Calculated properties

| Compound | Case | Method | Remark | Result |
|---|---|---|---|---|
| bare (110) surface of InP | band of the antisymmetric C-H stretch of CH3 bonded to Si (6 modes per cell) at the reacting site after the step SiMe3(NMe2) → SiMe3* + NMe2*, lateral cell size 1.5 nm² | rev-vdW-DF2 | the product may have lower forms | mean length of the stretching bonds 1.103 Å |
| anatase TiO2 | Cr_Ti, total magnetic moment 1 μB for q = +3 and 2 μB for q = +2 | r2SCAN | the same atoms are lower as another defect; the spin is unsure; a lower electronic state was found; such energies were too low in their lab check | vertical emission energy if radiative (electron capture at charge +3) 1.09 eV |
| zinc blende AlN co-doped with 4.17% Ga and 4.17% Y on the cation sites | cell and ions relaxed to zero stress, single Al44Ga2Y2N48 SQS cell | HSE06 on r²SCAN+rVV10 geometries | this method missed its lab check | calculated band gap (counting any defect levels) 4.37 eV |
| 4H-SiC | Cl_C–B_C pair, 4H polytype, charge +1, spin 1/2, on the hexagonal site of C and the quasi-cubic site of C, about Cs symmetry, nucleus: Si with 4 C at 1.88 to 1.91 Å and 1 Si at 2.61 Å, 2.61 Å from the atom with the most spin | DD-PBE0 on HSE06 geometries | rough, as it's sensitive to the k-mesh; the isotropic part lacks core polarization | isotropic ²⁹Si hyperfine coupling a -13.9 MHz; axial ²⁹Si hyperfine coupling b (A∥ = a + 2b) -1.14 MHz |